Q: What does r2SCAN+D3(BJ) give for orthorhombic lithium metagermanate (space group #19)?
A: The enthalpy of formation is -2.1 eV/atom.

Task: estimate the PET-OMat-S (machine-learned potential) result for tetragonal Au2AgIn2Sn intermetallic (space group #115).
Answer: enthalpy of formation -0.2 eV/atom

Q: What does PET-OMat-S (machine-learned potential) give for Mg4Pt3AuAl2 (space group C2)?
A: The enthalpy of formation is -0.8 eV/atom.

Q: What does HSE give for rhombohedral MgLaCu2 intermetallic (space group #166) (remark: doubtful: it includes the strain energy of another functional's geometry)?
A: The enthalpy of formation is -0.2 eV/atom.

Q: What does MACE-MPA-0 (machine-learned potential) give for Ga4AlSb5 (space group Imm2)?
A: The enthalpy of formation is -0.2 eV/atom.

Q: What does r²SCAN give for rhombohedral cadmium zinc selenide (CdZn6Se7) (space group #160)?
A: The enthalpy of formation is -0.8 eV/atom.

Task: estimate the GGA-PBEsol result for hexagonal LaCd5 intermetallic (space group #191).
Answer: enthalpy of formation -0.2 eV/atom

Task: estimate the r2SCAN+D3(BJ)-ATM result for monoclinic ZnGa2SeS3 (space group #8) (remark: doubtful: it includes the strain energy of another functional's geometry).
Answer: enthalpy of formation -0.9 eV/atom

Q: What does rVV10 give for tetragonal MgSn2GeO4 (space group #107)?
A: The enthalpy of formation is -1.6 eV/atom.

Q: What does r2SCAN+SOC give for orthorhombic ordered Si0.5Ge0.125Sn0.375 (space group #35) (remark: doubtful: it includes the strain energy of another functional's geometry)?
A: The enthalpy of formation is 0.1 eV/atom.

Q: What does GGA-PBEsol give for orthorhombic barium manganese cobalt antimonide (Ba2MnCo3Sb4) (space group #21)?
A: The enthalpy of formation is -0.3 eV/atom.

Task: estimate the GGA-PBEsol result for chalcopyrite-type zinc germanium phosphide.
Answer: enthalpy of formation -0.2 eV/atom
As measured, ZnGeP2 (I-42d) has a formation enthalpy of -96.7 kJ/mol.

Q: What does optB86b-vdW give for trigonal Hf2Ti2CN3 (space group #164)?
A: The enthalpy of formation is -1.6 eV/atom.

Q: What does rev-vdW-DF2 give for triclinic Cs2Ta2TeSSe4 (space group #1)?
A: The enthalpy of formation is -1.0 eV/atom.

Q: What does LDA give for TaRhRu2 (space group I-4m2) (remark: doubtful: it includes the strain energy of another functional's geometry)?
A: The enthalpy of formation is -0.3 eV/atom.

Q: What does r²SCAN give for trigonal magnesium yttrium arsenide (Mg2YAs2) (space group #164)?
A: The enthalpy of formation is -1.0 eV/atom.

Q: What does LDA give for Ru2Ni4AlGe5 (space group I4/mmm) (remark: doubtful: it includes the strain energy of another functional's geometry)?
A: The enthalpy of formation is -0.3 eV/atom.

Task: estimate the SevenNet-l3i5 (machine-learned potential) result for rhombohedral Si5CGe4 (space group #160).
Answer: enthalpy of formation 0.2 eV/atom

Task: estimate the r²SCAN result for trigonal titanium vanadium molybdenum nitride (TiV2MoN4) (space group #156).
Answer: enthalpy of formation -1.2 eV/atom

Task: estimate the GGA-PBEsol result for monoclinic PbGe2F6 (space group #12).
Answer: enthalpy of formation -2.2 eV/atom

Task: estimate the GGA-PBEsol result for tetragonal Ga4CO4 (space group #82).
Answer: enthalpy of formation -1.3 eV/atom

Task: estimate the PET-MAD-S 1.6 (machine-learned potential) result for rhombohedral barium silver silicide (BaAg3Si) (space group #160).
Answer: enthalpy of formation -0.2 eV/atom

Task: estimate the r²SCAN result for HfZrSe4 (space group C2/m) (remark: doubtful: it includes the strain energy of another functional's geometry).
Answer: enthalpy of formation -1.6 eV/atom

Task: estimate the AM05 result for trigonal Ga2Al2P3Bi (space group #156) (remark: doubtful: it includes the strain energy of another functional's geometry).
Answer: enthalpy of formation -0.3 eV/atom